An O atom (bonded to 2 Ga and 1 Zn at 1.84 to 2.00 Å) in a-InGaZnO4 (low density, 4.75 g/cc) (quenched structure 1, no defects) was studied in r²SCAN with semicore states (remark: such values missed their lab check; a learned potential made the glass), where its nuclear quadrupole coupling constant C_Q of ¹⁷O equals -4.54 MHz.
Within LAK on r²SCAN geometries, an O atom (bonded to 4 In at 2.14 to 2.30 Å) in amorphous In2O3 (defect-free, quenched sample 1) (remark: such values missed their lab check; a learned potential made the glass) is found to have a nuclear quadrupole coupling constant C_Q of ¹⁷O of 0.95 MHz.
An O atom (bonded to 1 In, 1 Ga and 2 Zn at 1.85 to 2.11 Å) in non-crystalline In–Ga–Zn oxide with [In]:[Ga]:[Zn] = 1:1:4 (quenched structure 1, no defects) was studied in DFT-r2SCAN (remark: such values missed their lab check; a learned potential made the glass), where its nuclear quadrupole coupling constant C_Q of ¹⁷O equals 2.23 MHz and its η_Q equals 0.27.